Simulation summary

formula, symmetry, system, theory, remark, result
gas-phase dissociative ionization e⁻ + ZrCpCl → ZrCp + Cl⁺ + 2 e⁻, -, -, CCSD(T)//ωB97X-D3(BJ), not checked against measurements; a ground state's spin is unsure, thermodynamic threshold (T = 0 K) 18.57 eV
a-In-Zn-O (cation ratio In:Zn = 1:2), -, "O atom (neighbours Zn at 1.99 Å (which has 5 O), Zn at 2.00 Å (4 O), Zn at 2.01 Å (4 O), In at 2.15 Å (5 O); 2.54 Å from the defect) at interstitial H (charge -1; as H on metal; nearest metals Zn at 1.6 Å, Zn at 1.8 Å, Zn at 2.3 Å, Zn at 3.1 Å and In at 3.3 Å)", LAK on r²SCAN geometries, such values missed their lab check; a learned potential made the glass; usually not the lowest form at this charge; includes a lasting rearrangement of the glass, ¹⁷O quadrupolar coupling constant C_Q -1.92 MHz; electric-field-gradient (EFG) asymmetry η 0.81
indium phosphide InP, -, "Sn-on-P substitution, charge -1", r²SCAN + T-matrix, not checked against measurements; the defect's scattering is probably a little low; a weak resonance can come from the cell's size, frequency of resonant phonon scattering 1.5 THz
zinc-blende GeSi, F-43m, Ca on Si's site, r²SCAN with HSE06 band edges, not converged with the cell's size; a charge may not be stable, acceptor level (0/1-) above Ev 0.54 eV; acceptor level (0/1-) below Ec 0.55 eV
the Σ59 (553)[1-10] symmetric tilt grain boundary in fcc Al, -, -, LAK + Landauer transport, the same calculation in r2SCAN missed its lab check, RA 0.382 fΩ m²; mean electron reflection probability 34.1 %; ballistic Landauer conductance per unit area 0.8926 ×10¹⁵ S/m²
an isolated pair of neutral In and Ir atoms, -, "lowest electronic state found, the interaction energy over the bare nuclei's repulsion", scalar-relativistic r²SCAN, "not checked against measurements; lacks spin-orbit coupling, which matters here", screening function φ(1.1 Å) 0.00379; screening function φ(1.2 Å) 0.00267; screening function φ(1.3 Å) 0.00186; screening function φ(1.4 Å) 0.00128; screening function φ(1.5 Å) 0.000870; screening function φ(1.6 Å) 0.000578
bare Mo(110), -, "(diisopropylamino)silane adsorbed on a full inhibitor layer of (dimethylamino)trimethylsilane (bound by SiMe3(NMe2) → SiC5H14N* + ½ H2; 2.0 per nm²), less one molecule per cell,, 1.54 nm² cell", optB88-vdW//r²SCAN+rVV10, not checked against measurements, non-dissociative adsorption energy (negative if bound) -3.09 eV
single gas-phase pair of neutral Mn and Zn atoms, -, lowest electronic state found, scalar-relativistic r²SCAN, -, E(next) − E(lowest) for the electron configurations found at R = 0.8 Å 0.28 eV; E(next) − E(lowest) for the electron configurations found at R = 0.9 Å 0.07 eV; E(next) − E(lowest) for the electron configurations found at R = 1 Å 0.23 eV; E(next) − E(lowest) for the electron configurations found at R = 1.1 Å 0.37 eV; E(next) − E(lowest) for the electron configurations found at R = 1.2 Å 0.40 eV; E(next) − E(lowest) for the electron configurations found at R = 1.3 Å 0.45 eV